DFT results

When a (101)-oriented surface of CuAl2-type AgIn2 (6.7 Å thick film) is calculated with r²SCAN, the work function is 4.1 eV. We ran PBEsol on S at the Cl position (S_Cl) in a sheet of CdCl2 (cadmium chloride) (1-in-24 replacement) and found that its calculated widest gap near the Fermi level is 3.034 eV and its calculated gap between filled and empty levels is 0.414 eV. We ran PBE+rVV10L on a neutral O-site vacancy (V_O) (site 2 of 4) in Zr2GeSiO8 in Cmm2 (24-atom simulation cell, with respect to the elemental phases) (remark: doubtful: it includes the strain energy of another functional's geometry) and found that its formation energy is 3.6 eV. We ran r²SCAN on a 2D sheet of MoSTe in R3m (2-layer) (remark: doubtful: the gap is so narrow that the bands may be crossed or inverted) and found that its calculated band gap is 0.0 eV. When PdRu3 in Imm2 is calculated with PBEsol, the volume is 14 Å³/atom. When intermetallic Ru2GaBi in P21 is calculated with PET-OMat-S (machine-learned potential) (remark: without LO-TO splitting), the highest zone-center phonon frequency is 229 cm-1. We ran PBE on the (110) surface of V2FePd in P4/mmm (5.7 Å film) (remark: doubtful) and found that its work function is 4.5 eV. We ran PW91 on S substituting for N in W3GaN in Pm-3m (25% S) and found that its density of states within about 0.4 eV of the Fermi level is 0.428 states/eV per atom. When the (010) surface of SnGeSb2Te5 in Cm (12.4 Å film) is calculated with r²SCAN, the electron affinity is 4.1 eV. When MnCrGe2 (manganese chromium germanide) in Fm-3m is calculated with LDA, the lattice constant a is 5.805 Å, the density is 8.563 g/cm³, the mean distance to the nearest neighbour is 2.514 Å and the shortest distance between two atoms is 2.514 Å. We ran PBEsol on the (11-20) surface of TiNbC2 in R-3m (4.6 Å film) and found that its surface energy is 3.8 J/m2. We ran PBE+D3(BJ) on ordered Mo0.25W0.75O2 in P-6m2 and found that its formation energy is -1.9 eV/atom.